Calculated properties

Crystal, Case, Method, Remark, Transition level above valence band of amorphous InGaZn4O7 (+1/0) [eV], Transition level below conduction band of amorphous InGaZn4O7 (+1/0) [eV], Transition level above valence band of amorphous HfO2 (+1/0) [eV], Transition level below conduction band of amorphous HfO2 (+1/0) [eV]
oxygen vacancy near the a-HfO2/a-InGaZn4O7 interface, "5.4 Å deep in the a-HfO2 layer measured from interface 1, bonded to 3 Hf", HSE06, one site in one model; one charge is only metastable; this method missed its lab check, 3.52, -1.05, 3.38, 2.17